Zr2Sc3Y [Cmcm] by r²SCAN -> average Bader charge of Sc 0.64 e, average Bader charge of Zr -1.11 e
IrNd3O7 [Pm] by r²SCAN -> average Bader charge of Nd 2.21 e, average Bader charge of Ir 2.03 e, average Bader charge of O -1.24 e
C15H14Cl2 [P-1] by r²SCAN+rVV10 -> average Bader charge of C -0.01 e, average Bader charge of H 0.05 e, average Bader charge of Cl -0.27 e
strontium metatantalate [C2/m] by r²SCAN -> average Bader charge of Sr 1.69 e, average Bader charge of Ta 2.96 e, average Bader charge of O -1.27 e
Li3Sb [Fm-3m] by r²SCAN -> average Bader charge of Li 0.86 e, average Bader charge of Sb -2.58 e
RhHf2Sc [Immm] by r²SCAN -> average Bader charge of Sc 1.46 e, average Bader charge of Hf 0.40 e, average Bader charge of Rh -2.26 e
BiPdSr [P63/mmc] by r²SCAN+rVV10 -> average Bader charge of Sr 1.43 e, average Bader charge of Pd -0.80 e, average Bader charge of Bi -0.63 e
PbBa2B6O12 [R-3c] by r²SCAN -> average Bader charge of Ba 1.69 e, average Bader charge of Pb 1.50 e, average Bader charge of B 2.41 e, average Bader charge of O -1.61 e
Y4RuAl12 [Im-3m] by r²SCAN -> average Bader charge of Y 1.39 e, average Bader charge of Ru -3.82 e, average Bader charge of Al -0.15 e
Nb2InS4 [Imm2] by r²SCAN -> average Bader charge of In 0.73 e, average Bader charge of Nb 1.64 e, average Bader charge of S -1.00 e
Mn3FeN4 [I-42m] by r²SCAN -> average Bader charge of Mn 1.47 e, average Bader charge of Fe 1.28 e, average Bader charge of N -1.42 e
Ni3FeY2P4 [P-4m2] by r²SCAN -> average Bader charge of Y 1.76 e, average Bader charge of Fe 0.26 e, average Bader charge of Ni -0.16 e, average Bader charge of P -0.82 e